First-principles data

Si-terminated (021) surface of C49-TiSi2 containing one Sn-on-Ti point defect at a depth of 1.0 Å, cell axes a < c < b, Sn moves off the lattice site on relaxation / rev-vdW-DF2 (remark: the real surface would probably be partly covered by its own adatoms; metastable, as the impurity lies lower away from the site) / Sn z-coordinate relative to the top atoms of the clean slab (positive towards vacuum) 1.09 Å / off-center displacement of Sn 2.14 Å / nearest-neighbor Sn–Si distance 2.77 Å / q_Bader(Sn) 0.42 e / largest shift in a host atom's position 0.21 Å
Al/Ru-terminated RuAl(110) with one Ru atom in the outermost plane replaced by Sn / rev-vdW-DF2 / Sn z-coordinate relative to the top atoms of the clean slab (positive towards vacuum) 0.69 Å / off-center displacement of Sn 0.71 Å / nearest-neighbor Sn–Al distance 2.82 Å / nearest-neighbor Sn–Ru distance 2.93 Å / q_Bader(Sn) -0.28 e / largest shift in a host atom's position 0.19 Å
Sn_Ni in FM Ni(100) (site depth 5.2 Å) / rev-vdW-DF2 / Sn z-coordinate relative to the top atoms of the clean slab (positive towards vacuum) -5.13 Å / off-center displacement of Sn 0.07 Å / nearest-neighbor Sn–Ni distance 2.52 Å / q_Bader(Sn) 0.59 e / net change in the slab magnetic moment -2.7 μ_B / largest shift in a host atom's position 0.16 Å
substitutional Sn at a site 4.5 Å below the Ti(0001) surface / rev-vdW-DF2 (remark: magnetic, but relaxed without spin) / Sn z-coordinate relative to the top atoms of the clean slab (positive towards vacuum) -4.45 Å / off-center displacement of Sn 0.08 Å / nearest-neighbor Sn–Ti distance 2.91 Å / q_Bader(Sn) -1.59 e / largest shift in a host atom's position 0.11 Å